DFT (PBEsol) run on H/Si(110) (H-capped everywhere but the reacting site), band of the Si-H stretch of SiH bonded to Ge and two Si (one mode per cell) at the reacting site before the step Br* + H* → HBr(g) (at two bonded surface atoms (Ge-Br and Ge-H)), 1.3 nm² cell (remark: not checked against measurements) finished: surface-normal component of the infrared intensity per cell = 4.2 km/mol
DFT (PBEsol) run on p(2×2)-O on Ru(0001) at a quarter monolayer in hcp hollows, band of the symmetric Ru-C stretch of CH2 bonded to C and two Ru (mixed with the skeletal bend at CH2 bonded to C and two Ru; one mode per cell) at the reacting site after the step ZnEt2 → ZnEt* + Et*, 1.0 nm² cell (remark: not checked against measurements; the product may have lower forms) finished: surface-normal component of the infrared intensity per cell = 0.0 km/mol
rev-vdW-DF2 run on (0001) surface of β-Si₃N₄ bearing 6.0 NH₂ and 6.0 NH per square nanometer, band of the bend of NH bonded to two Si (mixed with the antisymmetric Si-N stretch of NH bonded to two Si; the lower in wavenumber of 2 such; one mode per cell) at the reacting site after the step Ru(chd)(CO)3 → Ru(chd)(CO)2* + CO (chd = 1,3-cyclohexadiene), 1.5 nm² cell (remark: not checked against measurements; the product may have lower forms) finished: surface-normal component of the infrared intensity per cell = 11 km/mol
rev-vdW-DF2 run on α-cristobalite SiO₂(101) slab bearing 4.9 single silanols (≡Si-OH) per square nanometer of surface, band of the Si-O stretch of OH bonded to Si (mixed with the bend of OH bonded to Si; the lower in wavenumber of 2 such; one mode per cell) at the reacting site after the step O-H* + Ru(EtCp)(dmpd) → O-Ru(dmpd)* + EtCpH (dmpd = 2,4-dimethylpentadienyl), 1.6 nm² cell (remark: not checked against measurements; the product may have lower forms) finished: surface-normal component of the infrared intensity per cell = 83 km/mol
rev-vdW-DF2 run on amorphous HfO₂ with 6.7 × 10¹⁴ F atoms/cm², band of the antisymmetric Hf-O stretch of O bonded to three Hf (mixed with the Hf-F stretch of F bonded to Hf; one mode per cell), 1.2 nm² cell (remark: not checked against measurements; one small patch, and a learned potential made the glass) finished: surface-normal component of the infrared intensity per cell = 7.2 km/mol
rev-vdW-DF2 run on bare (0001) surface of hexagonal La₂O₃, band of the antisymmetric C-H stretch of CH3 bonded to N (the higher in wavenumber of 2 such; one mode per cell) at the reacting site after the step SiMe3(NMe2) → SiMe3* + NMe2*, 1.2 nm² cell (remark: not checked against measurements; the product may have lower forms) finished: surface-normal component of the infrared intensity per cell = 7.6 km/mol
DFT (PBEsol) run on a-InGaZnO₄ with 6.9 surface OH sites per nm², band of the rock of CH3 bonded to C (the 2nd highest in wavenumber of 3 such; one mode per cell) at the reacting site after the step O-AlMe(OiPr)* + H2O → O-Al(OH)(OiPr)* + CH4 (earlier: AlMe2(OiPr) monomer binds at O-H and loses Me as CH4), 1.2 nm² cell (remark: not checked against measurements; one small patch, and a learned potential made the glass; the product may have lower forms; rough, from few k-points) finished: absolute IR intensity A per cell (E ∥ surface, both directions summed) = 44 km/mol
r2SCAN+rVV10 run on clean W(110), band of the in-plane vibration of H bonded to three W (the lower in wavenumber of 2 such; one mode per cell) at the reacting site after the step EtSH → SEt* + H* (EtSH dissociates at a bond to H), 1.1 nm² cell (remark: not checked against measurements; the product may have lower forms) finished: surface-normal component of the infrared intensity per cell = 0.1 km/mol
r2SCAN+rVV10 run on cubic (zinc-blende) ZnS(110) with H₂S adsorbed two-thirds molecularly and one-third dissociatively as SH and H, at one molecule per surface Zn site, band of the scissor of SH2 bonded to Zn (the higher in wavenumber of 2 such; one mode per cell) at the reacting site after the step S-H* + SiMe3(NMe2) → S-SiMe3* + HNMe2, 1.2 nm² cell (remark: not checked against measurements; the product may have lower forms) finished: surface-normal component of the infrared intensity per cell = 0.3 km/mol